wolframite-type nickel(II) molybdate by AM05 → magnetization M 0.3 μB/atom
Sc3HfCo4 (Pmmm, orthorhombic), (001) in-plane biaxial strain of -0.75% by DFT (PBEsol) → magnetization M 0.2 μB/atom